First-principles data

Task: estimate the DFT-PBEsol result for Al2GaInSe6 (space group Cm) (remark: doubtful: it includes the strain energy of another functional's geometry).
Answer: formation energy -0.61 eV/atom

Task: estimate the DFT-r2SCAN result for Ru3PdGe2Si2 (space group Pm).
Answer: formation energy -0.46 eV/atom

When V2O4 (alpha, P21/c) is measured, the formation enthalpy is -1427.2 kJ/mol (298 K).
Task: estimate the DFT-PBEsol result for B-phase VO2.
Answer: formation energy -2.47 eV/atom

Task: estimate the DFT-PBE result for AlGa5N6 (space group P31m) (remark: doubtful: it includes the strain energy of another functional's geometry).
Answer: formation energy -0.53 eV/atom

Task: estimate the DFT (LDA) result for Ti3HfO8 (space group P2/m).
Answer: formation energy -3.72 eV/atom

Q: What does DFT-PBEsol give for antiperovskite InNi3N?
A: The formation energy is -0.17 eV/atom.

Task: estimate the MACE-MPA-0 (machine-learned potential) result for La3GaN4 (space group Pm-3m).
Answer: formation energy -0.82 eV/atom

Q: What does DFT-PBEsol give for FeNiO2 (space group C2/m) (remark: doubtful: it includes the strain energy of another functional's geometry)?
A: The formation energy is -0.77 eV/atom.

Task: estimate the PBE+U result for VAgGe2O6 (space group C2/c).
Answer: formation energy -1.93 eV/atom

Q: What does DFT-PBE give for Mn5In2C3 (space group R-3m)?
A: The formation energy is 0.04 eV/atom.

Q: What does DFT (LDA) give for FeAuC2O6 (space group R-3) (remark: not the ground state)?
A: The formation energy is -1.19 eV/atom.

Q: What does r2SCAN+rVV10 give for ZnCuMg2O4 (space group P4/mmm) (remark: doubtful: it includes the strain energy of another functional's geometry)?
A: The formation energy is -2.13 eV/atom.

Q: What does revPBE give for SbGa2AlN4 (space group P-42m)?
A: The formation energy is -0.12 eV/atom.

Task: estimate the PBE+D3(BJ) result for Na3LiI4 (space group R-3m).
Answer: formation energy -1.61 eV/atom

Q: What does DFT-r2SCAN give for Ti2Co2GeSi (space group P-6)?
A: The formation energy is -0.66 eV/atom.

Task: estimate the DFT-PBE result for FeBiO3 (space group R3m) (remark: not the ground state).
Answer: formation energy -1.14 eV/atom